DFT results

α-quartz SiO2(0001) with 9.7 geminal silanols per nm², band of the Si-O stretch of OH bonded to Si (2 modes per cell) at the reacting site before the step O-H* + HfCl4 → O-HfCl3* + HCl, 1.4 nm² cell
functional: rev-vdW-DF2
remark: not checked against measurements
per-cell infrared absorption intensity for light polarized normal to the surface: 94 km/mol

chlorinated monoclinic HfO2(-111) with 2.3 terminal Cl per nm² and 6.9 bridging Cl per nm², one impact of a neutral 25 eV Ar atom, incident along the normal, aimed at a point 0.1 Å from the highest Hf atom, on a line that passes 0.10 Å from Hf at the top and 1.27 Å from O 1.5 Å below the top, slab at 0 K, at the moment of the greatest force on the projectile
functional: r²SCAN molecular dynamics
remark: the total energy wasn't well conserved; one trajectory, not a mean
kinetic energy carried by the projectile: 1.41 eV